[DFT-r2SCAN] Fe3Ni (Cmmm): shear modulus = 52 GPa, Young's modulus = 144 GPa
[DFT-r2SCAN] Ti3MnCo4 (Im-3m): shear modulus = 95 GPa, Young's modulus = 239 GPa
[DFT-r2SCAN] Pd2Sb (Cmc21): shear modulus = 42 GPa, Young's modulus = 114 GPa
[DFT-r2SCAN] CdZnSi2P4 (I-4): shear modulus = 50 GPa, Young's modulus = 126 GPa
[r²SCAN+U] PbCuF6 (P-1): shear modulus = 19 GPa, Young's modulus = 47 GPa
[DFT-r2SCAN] Mn5Ga3 (Cmmm): shear modulus = 55 GPa, Young's modulus = 135 GPa
[DFT-r2SCAN] LaAu2AlGe (P4/nmm): shear modulus = 45 GPa, Young's modulus = 119 GPa
[DFT-r2SCAN] CuPdO2 (Pmmm): shear modulus = 29 GPa, Young's modulus = 82 GPa
[DFT-r2SCAN] Ca3Zr2O7 (Cmc2_1): shear modulus = 74 GPa, Young's modulus = 189 GPa
[r²SCAN+U] pseudobrookite iron(III) titanate: shear modulus = 73 GPa, Young's modulus = 193 GPa
[r²SCAN+U+rVV10] CrVO5 (P4/n): shear modulus = 45 GPa, Young's modulus = 103 GPa
[DFT-r2SCAN] SrNiSn (Pnma): shear modulus = 25 GPa, Young's modulus = 65 GPa
[DFT-r2SCAN] Fe6ZnInN2 (R-3m): shear modulus = 71 GPa, Young's modulus = 185 GPa
[DFT-r2SCAN] Ni3Zn5 (Cmmm): shear modulus = 39 GPa, Young's modulus = 108 GPa
[DFT-r2SCAN] Ti5TaC6 (C2/m): shear modulus = 210 GPa, Young's modulus = 502 GPa
[r²SCAN+rVV10] AcSb (Fm-3m): shear modulus = 33 GPa, Young's modulus = 82 GPa
[DFT-r2SCAN] perovskite strontium hafnium sulfide (Pnma): shear modulus = 43 GPa, Young's modulus = 110 GPa
[r²SCAN+rVV10] Dy4MgS7 (Cm): shear modulus = 42 GPa, Young's modulus = 107 GPa
[r²SCAN+rVV10] AgCdGaTe3 (Cc): shear modulus = 16 GPa, Young's modulus = 42 GPa
[DFT-r2SCAN] HfNiSi (Pnma): shear modulus = 115 GPa, Young's modulus = 286 GPa
[r²SCAN+rVV10] YHg2Te (Cmcm): shear modulus = 19 GPa, Young's modulus = 52 GPa
[DFT-r2SCAN] Y2NiIn2Sn4 (Cmmm): shear modulus = 41 GPa, Young's modulus = 103 GPa
[r²SCAN+rVV10] ZrPdSn (F-43m): shear modulus = 63 GPa, Young's modulus = 164 GPa
[DFT-r2SCAN] Ni4SnAs3 (Imm2): shear modulus = 56 GPa, Young's modulus = 150 GPa